Calculated properties

| compound | space group | system | functional | remark | result |
|---|---|---|---|---|---|
| BaPtZn2Si | I4mm | - | DFT-r2SCAN | - | volume 20.6 Å³ per atom |
| Sc4SnO8 | C2/m | on the lattice of Sc4GeO8 | DFT-r2SCAN | without LO-TO splitting | highest zone-center phonon frequency 752 cm⁻¹ |